First-principles data

With r2SCAN molecular dynamics, we obtain for the recoil ejection of Cl from the surface of initially bare Si(100), with buckled dimers (p(2×2)), then modified (added Cl: 3.4 per nm²) (kick along the outward normal to the Cl atom, which has 1 Cl-Si bond to the surface and is outermost, 1.18 nm² cell at 0 K) (remark: this method missed its lab check on differences between elements' cohesive energies) a minimum recoil energy for ejection of 5.05 eV and a recoil threshold energy normalised by the frozen-atom removal energy of 1.24.
With r2SCAN molecular dynamics, we obtain for the recoil ejection of Cl from the surface of Si0.5Ge0.5(100)-(2×1), with one H on each dimer atom, then modified (H replaced by Cl: 6.5 per nm²) (1.22 nm² slab at 0 K, outermost Cl launched along the outward normal, 1 bond to substrate Ge) (remark: not checked against measurements) a minimum recoil energy for ejection of 3.94 eV and a recoil threshold energy normalised by the frozen-atom removal energy of 1.11.
Calculations on the recoil ejection of O from the surface of F/SiO₂(101) (α-cristobalite, F coverage 4.9 nm⁻²) (oxygen at a depth of 1.42 Å from the slab's highest atom, attached through 2 O–Si bonds, recoiling perpendicularly outward, 0 K, 1.63 nm² cell) with r2SCAN molecular dynamics (remark: not checked against measurements) yield a minimum recoil energy for ejection of 11.6 eV and a recoil threshold energy normalised by the frozen-atom removal energy of 1.22.
With r2SCAN molecular dynamics, we obtain for the recoil ejection of O from the surface of pristine W(110) after an uptake of 4.7 O atoms nm⁻² (oxygen at a depth of 0.01 Å from the slab's highest atom, attached through 3 O–W bonds, recoiling perpendicularly outward, 0 K, 0.85 nm² cell) (remark: this method missed its lab check on differences between elements' cohesive energies) a minimum recoil energy for ejection of 7.57 eV and a recoil threshold energy normalised by the frozen-atom removal energy of 1.02.
Calculations on the recoil ejection of Si(OH) from the surface of β-Si3N4(0001) with 6.0 OH and 6.0 NH per nm² (kick along the outward normal to the group Si(OH) as a whole, which has 3 Si-N bonds to the surface and whose Si lies 1.31 Å below the highest atom, 1.50 nm² cell at 0 K) with r2SCAN molecular dynamics (remark: not checked against measurements; the threshold for a recoil of one of its atoms alone could be quite different) yield a minimum recoil energy for ejection of 21.3 eV and a recoil threshold energy normalised by the frozen-atom removal energy of 1.62.
Calculations on the recoil ejection of O from the surface of initially bare TiN(100), then modified (N replaced by O: 5.6 per nm²) (oxygen at a depth of 0.16 Å from the slab's highest atom, attached through 5 O–Ti bonds, recoiling perpendicularly outward, 0 K, 0.71 nm² cell) with r2SCAN molecular dynamics (remark: not checked against measurements) yield a minimum recoil energy for ejection of 9.09 eV and a recoil threshold energy normalised by the frozen-atom removal energy of 1.11.
With r2SCAN molecular dynamics, we obtain for the recoil ejection of O from the surface of bare rutile SnO2(110) (kick along the outward normal to the O atom, which has 2 O-Sn bonds to the surface and is outermost, 1.29 nm² cell at 0 K) (remark: not checked against measurements; not converged with the k-mesh) a minimum recoil energy for ejection of 5.91 eV and a recoil threshold energy normalised by the frozen-atom removal energy of 1.07.
Calculations on the recoil ejection of Cl from the surface of pristine Cu(100) after an uptake of 3.9 Cl atoms nm⁻² (chlorine at the very top of the slab, attached through 4 Cl–Cu bonds, recoiling perpendicularly outward, 0 K, 1.01 nm² cell) with r2SCAN molecular dynamics (remark: this method missed its lab check on differences between elements' cohesive energies; the fragment may still share charge with the slab where its flight was stopped) yield a minimum recoil energy for ejection of 3.63 eV and a recoil threshold energy normalised by the frozen-atom removal energy of 1.04.